- WNb2Hf2C5 [R3m, #160], carbon-site oxygen (OC) (next to 3 Hf and 3 W), 1/20 substitution: r²SCAN+D3(BJ)-ATM DOS within ~0.4 eV of EF 0.276 states/eV per atom
- Al2CuNiIr2Zr2 [P-4m2, #115], neutral iridium-on-aluminum antisite defect (IrAl), supercell size: 32 atoms: N12 DOS within ~0.4 eV of EF 0.602 states/eV per atom
- Al3NiTa2 [R-3m, #166], aluminum-site silicon (SiAl), 1/12 substitution: DFT (r2SCAN) DOS within ~0.4 eV of EF 0.449 states/eV per atom
- Ca2Sr8B6PN11 [P4mm, #99]: hybrid DFT (HSE06) DOS within ~0.4 eV of EF 0.206 states/eV per atom
- Rh11MoTi4 [Ama2, #40], large pair separation: DFT (LDA) DOS within ~0.4 eV of EF 0.867 states/eV per atom
- Sr2Cu3ZnSn4 [P-4m2], neutral Sn vacancy (site 1 of 3), 30-atom cell: DFT (r2SCAN) DOS within ~0.4 eV of EF 0.356 states/eV per atom
- Zn2Ag2Ca3P4 [P-3m1, #164], calcium-site sodium (NaCa) (next to 3 Ag, 6 P and 3 Zn), 1/9 substitution: DFT (r2SCAN) DOS within ~0.4 eV of EF 0.073 states/eV per atom
- CuLaO3 [Imma, #74], neutral oxygen vacancy defect (VO) (6-fold site), supercell size: 40 atoms: DFT-PBEsol DOS within ~0.4 eV of EF 0.283 states/eV per atom
- HgInAg6Mg4 [P2/m, #10]: DFT (LDA) DOS within ~0.4 eV of EF 0.246 states/eV per atom
- AlTi2Sr3O9 [P-3m1, #164], neutral titanium vacancy defect (VTi), supercell size: 45 atoms: BEEF-vdW DOS within ~0.4 eV of EF 0.675 states/eV per atom
- SnGe3 [R3m, #160]: hybrid DFT (HSE06) DOS within ~0.4 eV of EF 0.043 states/eV per atom
- IrTa [Pmma, #51], tantalum-site indium (InTa) (site 1 of 2), 1/12 substitution: DFT-PBEsol DOS within ~0.4 eV of EF 0.742 states/eV per atom
- Mo2P3 [P-6m2], neutral P vacancy (4-fold site), 35-atom cell: DFT-PBEsol DOS within ~0.4 eV of EF 0.307 states/eV per atom
- La8RhGe5 [I-4]: TM DOS within ~0.4 eV of EF 0.637 states/eV per atom
- Pt5Cr [Cm, #8]: MS-PBEl DOS within ~0.4 eV of EF 1.084 states/eV per atom, near-EF spin polarization 29.53 %, largest single-site spin moment (m_max) 2.758 μB
- CrW3B4 [P1, #1], boron-site carbon (CB) (site 4 of 4), 1/16 substitution: DFT (r2SCAN) DOS within ~0.4 eV of EF 0.416 states/eV per atom
- Hf5Te4 [I4/m], Mo substituting for Hf (12-fold site), 20% Mo: r²SCAN+SOC DOS within ~0.4 eV of EF 0.453 states/eV per atom
- ZnRh2Hf [Fm-3m, #225], neutral rhodium-on-hafnium antisite defect (RhHf), supercell size: 32 atoms: hybrid DFT (HSE06) DOS within ~0.4 eV of EF 0.237 states/eV per atom
- MgPd14In [P4/mmm], neutral Pd vacancy (site 1 of 5), 32-atom cell: DFT-PBEsol DOS within ~0.4 eV of EF 1.126 states/eV per atom
- Sc2PAs [P4/mmm, #123], neutral lithium interstitial (Li_i), supercell size: 32 atoms: DFT-PBEsol DOS within ~0.4 eV of EF 0.168 states/eV per atom
- C14 Laves phase Cd2Ca, calcium-site sodium (NaCa), 1/12 substitution: vdW-DF3-opt2 DOS within ~0.4 eV of EF 0.472 states/eV per atom
- Hg3Sr [P63/mmc, #194]: DFT (r2SCAN) DOS within ~0.4 eV of EF 0.523 states/eV per atom
- Hf4CuP [P4/mcc], Zn substituting for Cu, 1 in 4: hybrid DFT (HSE06) DOS within ~0.4 eV of EF 0.633 states/eV per atom
- PbGaV4 [P4/mmm, #123]: DFT-PBEsol DOS within ~0.4 eV of EF 0.774 states/eV per atom